First-principles data

When a surface Zr atom (bonded to 6 O; 1.8 Å below the adsorbate-free surface's top heavy atom) beside intact adsorbed Ta(NMe2)5 on ZrO2(-111) (monoclinic, hydroxylated, bridging OH at 4.5 nm⁻²) (coverage 0.75 per nm²) is calculated with r2SCAN ΔSCF on r2SCAN+rVV10 geometries (remark: its lab check passed, but had no case like this; at best metastable, as a reacted form is lower; a bond of the surface opens; less sure, as electrons probably drifted into a level that the hole pulls down; less sure for a transition metal in a compound), the ΔBE(Zr 3d5/2) vs. the substrate peak is -0.06 eV and the ΔBE_final(Zr 3d5/2) vs. substrate peak is -0.10 eV.